Q: What does HSE06-D3//r2SCAN+rVV10 give for H2S adsorbed on low-cristobalite SiO2(101) with a surface NH2 density of 4.9 nm⁻² (coverage 0.61 per nm², intact) (remark: not checked against measurements; the surface is metastable, as it has a lower form)?
A: The binding energy to the surface (negative if bound) is -0.49 eV.

Q: What does rev-vdW-DF2 give for Mo(CH2CHCH2)Cp(CO)2 adsorbed on Mo(110) precovered with 4.6 O per nm² (1.75 nm² cell) (remark: this method missed its lab check on clean surfaces)?
A: The ΔE_ads (negative for stable adsorption) is -4.64 eV.

Q: What does rev-vdW-DF2//r2SCAN+rVV10 give for NO adsorbed on amorphous HfO2 with 6.7 OH per nm² (coverage 0.84 per nm², intact) (remark: not checked against measurements; one small patch, and a learned potential made the glass)?
A: The binding energy to the surface (negative if bound) is -0.37 eV.

Q: What does RPBE//rev-vdW-DF2 give for W(110) with adsorbed BH2OH (remark: the same calculation in rev-vdW-DF2 missed its lab check)?
A: The ΔE_ads (negative for stable adsorption) is -1.66 eV and the reaction energy to form it from the gases BH3, H2O and H2 is -2.97 eV.

Task: estimate the vdW-DF2 result for BuNH2 adsorbed on Ru(0001), with a quarter layer of O in hcp hollows (2×2) (coverage 0.99 per nm², intact) (remark: not checked against measurements).
Answer: binding energy to the surface (negative if bound) -1.43 eV

Q: What does ωB97M-V//r2SCAN+rVV10 give for H2O adsorbed on Si(100)-(2×1) with one NH2 and one H per dimer, all NH2 on the same side of the row (coverage 0.85 per nm², intact) (remark: not checked against measurements)?
A: The binding energy to the surface (negative if bound) is -0.53 eV.

Q: What does rev-vdW-DF2 give for Ti(OMe)4 adsorbed on bare Cu(111) (coverage 1.14 per nm², intact) (remark: the same calculation in r2SCAN+rVV10 missed its lab check; counts from the monomer, though the vapour can be largely dimers)?
A: The binding energy to the surface (negative if bound) is -0.83 eV.

Task: estimate the r2SCAN+rVV10 result for HCOOH on amorphous Al2O3 with fluorine at 7.2 per nm² (coverage 0.90 per nm², intact) (remark: not checked against measurements; one small patch, and a learned potential made the glass; the surface is metastable, as it has a lower form).
Answer: binding energy to the surface (negative if bound) -1.76 eV

Task: estimate the CCSD(T)-corrected RPA+rSE//r2SCAN+rVV10 result for AlMe2Cl adsorbed on β-Si3N4(0001) with 6.0 Si-H and 6.0 NH per nm² (coverage 0.67 per nm², intact) (remark: not checked against measurements; counts from the monomer, though the vapour can be largely dimers).
Answer: binding energy to the surface (negative if bound) -1.08 eV

Task: estimate the RPBE-D3//r2SCAN+rVV10 result for H2Se/H/Si0.5Ge0.5(100)-(2×1) with 1 ML H, i.e. one H per surface dimer atom (coverage 0.82 per nm², intact) (remark: not checked against measurements; one random arrangement of the alloy).
Answer: binding energy to the surface (negative if bound) -0.24 eV

Q: What does r2SCAN+rVV10 give for HexSH adsorbed on TiN(111), with a full layer of O in the places of the next N, and H on one O in three (coverage 0.62 per nm², intact) (remark: not checked against measurements; an idealized termination)?
A: The binding energy to the surface (negative if bound) is -1.00 eV.

Q: What does r2SCAN+rVV10//rev-vdW-DF2 give for AlBr(ads) on Al3Ti(110) with Al termination (remark: the same calculation in rev-vdW-DF2 missed its lab check)?
A: The ΔE_ads (negative for stable adsorption) is -2.55 eV and the formation energy (reference species: Al(s), HBr(g), H2(g)) is -1.80 eV.